| Formula | Case | Functional | Remark | Result |
|---|---|---|---|---|
| zinc-blende SiC | Nᵢ, net spin 1 μB at charge +2 and 0 μB at charge +1 | HSE06 + one-dimensional multiphonon theory | the spin is unsure; other routes probably dominate; such values missed their lab check badly, and real capture can be far faster | direct multiphonon capture cross-section at 150 K (hole capture at charge +1) 6.4e-20 cm²; direct multiphonon capture cross-section at 450 K (hole capture at charge +1) 4.5e-19 cm²; direct multiphonon capture coefficient at 300 K (hole capture at charge +1) 2.3e-12 cm³/s; activation energy of the capture cross-section near 300 K (hole capture at charge +1) 0.04 eV |
| α-GaN | O_N–Hᵢ complex, net spin 1 μB at charge +1 and 0 μB at charge 0, in a metastable form at charge 0 | HSE06 + one-dimensional multiphonon theory | one charge is never the lowest (negative U); the pair isn't bound at some charges; such values missed their lab check badly, and real capture can be far faster | direct multiphonon capture cross-section at 150 K (electron capture at charge +1) 5.2e-14 cm² |